HSE06 predicts that Zn substituting for Ga (site 4 of 4) in HgGa4Sb4Se [R3m] (1 in 16) (remark: doubtful: it includes the strain energy of another functional's geometry) has a substitutional energy of 0.61 eV.

PBEsol predicts that Pb on the Ba site in BaHgSnS4 (barium mercury tin sulfide) [#40] (1 in every 4 substituted) has a substitutional energy of 3.87 eV.

HSE06 gives K substituting for Rb in RbBeCl3 [C2/m] (1 in 6) a substitutional energy of 0.11 eV.

PBEsol gives Ge on the Al site (site 2 of 4) in Al4In2As5Sb [#156] (1 in every 16 substituted) a substitutional energy of 1.38 eV.